Simulation summary

## HfTaTi2O8 [C2/m]
PBEsol+DMFT results
long-time d-shell moment in the paramagnet (maximum over sites): 0.401 μB
largest unscreened (instantaneous) d-shell local moment: 1.228 μB
mass enhancement m*/m: 1.606

## Cr2Y2C3 [C2/m], +2% (001) biaxial strain
DFT (LDA) results
near-Fermi-level density of states (DOS, window half-width ≈ 0.2 eV): 0.686 states/eV per atom

## AgCu7 [Fm-3m]
DFT-HSE06 results
near-Fermi-level density of states (DOS, window half-width ≈ 0.2 eV): 0.241 states/eV per atom

## In3P2As [Immm]
mBEEF results
formation enthalpy: 0.02 eV atom⁻¹

## ordered InTe0.5Se0.5 [P3m1]
vdW-DF results
formation enthalpy: -0.48 eV atom⁻¹

## ordered Mg0.25Zn0.75S0.25Te0.75 [R3m]
TPSSh results
calculated direct band gap: 1.461 eV

## IrMnO4 [P21]
BEEF-vdW results
remark: doubtful
near-Fermi-level density of states (DOS, window half-width ≈ 0.4 eV): 0.463 states/eV per atom
spin polarization near the Fermi level: 42.76 %
maximum local spin moment: 2.929 μB

## WPbSSe3 [Pm]
DFT-HSE06 results
calculated band gap: 0.00 eV